Computed values

GeC₂Sn₃Si₂ in P1 by r2SCAN meta-GGA → alloy formation enthalpy from the Cm parent compounds Ge₃Sn₃Si₂ and C₃Sn₃Si₂ 31.27 meV/atom